* Mo2 S7 Te1 W2 in P3m1, neutral Mo vacancy (next to 3 S and 3 Te), 36 atoms per supercell: DFT-LDA (remark: doubtful) net spin moment of the cell 0.237 μB, largest spin moment on one atom 0.064 μB
* Si5C3 in P-43m, neutral C interstitial, 32-atom cell: PBE+D3 net spin moment of the cell 2 μB, largest spin moment on one atom 0.689 μB
* orthorhombic Ba₂SiO₄ in Pnma, La replacing Ba (20-fold site), 1/8 substitution: PBEsol+D3 net spin moment of the cell 1 μB, largest spin moment on one atom 0.544 μB
* InGa₂Al₃As₆ (indium gallium aluminum arsenide) in Pm, neutral As vacancy (site 5 of 6), 24 atoms per supercell: DFT-LDA (remark: doubtful) net spin moment of the cell 0.000 μB, largest spin moment on one atom 0.000 μB
* Lu2TaNbO8 in P2, N substituting for O (site 1 of 4), 1 in 16: BLYP net spin moment of the cell 1 μB, largest spin moment on one atom 0.623 μB
* ordered AlP₀.₂₅As₀.₇₅ in Amm2, neutral Al vacancy (next to 4 As), 64 atoms per supercell: DFT (PBE) (remark: doubtful: the moment doesn't fit the electron count, so bands are partly filled on this k-mesh) net spin moment of the cell 0.531 μB, largest spin moment on one atom 0.046 μB
* GeS, Cl substituting for S in a sheet, 1 in 16: DFT (PBE) (remark: doubtful: the moment doesn't fit the electron count, so bands are partly filled on this k-mesh) net spin moment of the cell 0.500 μB, largest spin moment on one atom 0.031 μB
* Hf2SnSiO8 in I-4m2, neutral Hf vacancy (4-fold site), 48-atom cell: r2SCAN meta-GGA net spin moment of the cell 4 μB, largest spin moment on one atom 0.396 μB
* ordered Mo₀.₂₅W₀.₇₅S₂ in Imm2, neutral W vacancy (site 1 of 2), 24 atoms per supercell: vdW-DF-cx (remark: doubtful: the moment doesn't fit the electron count, so bands are partly filled on this k-mesh) net spin moment of the cell 1.719 μB, largest spin moment on one atom 0.292 μB
* Na2WO4 in Fd-3m, neutral W vacancy, 56-atom cell: vdW-DF-C09 net spin moment of the cell 6 μB, largest spin moment on one atom 1.450 μB
* Ca1 F2 Hf1 O2 in R3m, neutral F vacancy (7-fold site), 24 atoms per supercell: DFT (PBE) (remark: doubtful) net spin moment of the cell 0.087 μB, largest spin moment on one atom 0.013 μB
* YSc₃In₃N₇ (yttrium scandium indium nitride) in R3m, O replacing N (site 7 of 7), 4.76% O-doped: DFT (PBEsol) (remark: doubtful: the moment doesn't fit the electron count, so bands are partly filled on this k-mesh) net spin moment of the cell 0.621 μB, largest spin moment on one atom 0.059 μB
* GaVC₂ (gallium vanadium carbide) in Cm, neutral C vacancy (site 5 of 10), 40 atoms per supercell: DFT (PBEsol) (remark: doubtful) net spin moment of the cell 0.271 μB, largest spin moment on one atom 0.030 μB
* TaNbO₅ (tantalum niobium oxide) in Pm, neutral Nb vacancy, 28 atoms per supercell: optB88-vdW (remark: doubtful: the moment doesn't fit the electron count, so bands are partly filled on this k-mesh) net spin moment of the cell 0.555 μB, largest spin moment on one atom 0.325 μB
* WO₃ (tungsten oxide) in P2₁/c, N replacing O (site 2 of 3), 8.33% N-doped: optB86b-vdW net spin moment of the cell 0.998 μB, largest spin moment on one atom 0.475 μB
* Ge1 N4 Sn1 Zn2 in Pc, neutral N vacancy (site 4 of 4), 32 atoms per supercell: DFT (PBE) (remark: doubtful: the moment doesn't fit the electron count, so bands are partly filled on this k-mesh) net spin moment of the cell 0.629 μB, largest spin moment on one atom 0.052 μB
* ordered Hf₀.₅Zr₀.₅O₂ in P-4m2, F replacing O (next to 2 Zr), 6.25% F-doped: DFT (PBEsol) (remark: doubtful) net spin moment of the cell 0.956 μB
* rhombohedral BaTiO3 in R3m, Fe substituting for Ti, 1 in 7: DFT (PBEsol) (remark: doubtful) net spin moment of the cell 2 μB
* Sc₂InAl₃N₆ (scandium indium aluminum nitride) in P31m, C replacing N (next to 3 Al and 1 In), 1/18 substitution: DFT (PBEsol) net spin moment of the cell 0.999 μB, largest spin moment on one atom 0.247 μB
* C, substitutional N in a sheet, 5.56% N-doped: HSEsol (remark: doubtful) net spin moment of the cell 0.000 μB, largest spin moment on one atom 0.000 μB
* rutile-type ZrO₂, F replacing O, 25% F-doped, under +1% (001) epitaxial strain: DFT-LDA (remark: doubtful: the moment doesn't fit the electron count, so bands are partly filled on this k-mesh) net spin moment of the cell 0.826 μB, largest spin moment on one atom 0.590 μB
* TiSiC2 in R3m, P substituting for C (next to 3 Si and 1 Ti), 7.14% P: DFT (PBEsol) (remark: doubtful: the moment doesn't fit the electron count, so bands are partly filled on this k-mesh) net spin moment of the cell 0.552 μB, largest spin moment on one atom 0.089 μB
* ZnV₂O₆ (zinc vanadium oxide) in C2, Mo replacing vanadium, 1/8 substitution: DFT (PBE) net spin moment of the cell 1 μB, largest spin moment on one atom 0.240 μB
* B3 MgSe, As replacing Se, 1/16 substitution: DFT (PBEsol) net spin moment of the cell 0.998 μB, largest spin moment on one atom 0.267 μB